DFT results

We ran rev-vdW-DF2 on an ordered monolayer of the aminosilane C10H17NSi (O-H* + R-SiMe2(NMe2) → O-SiMe2R* + HNMe2, R = phenyl) on hydroxylated α-Al$_2$O$_3$(1$\bar{1}$02) surface, 4.1 terminal OH groups and 4.1 bridging OH groups per nm² (coverage 2.74 molecules nm⁻², 2 per surface cell) (remark: this kind of calculation missed its lab check; such tilts were far too large) and found that its mean θ$_{tilt}$ (tail axis to surface normal) is 42.5 °.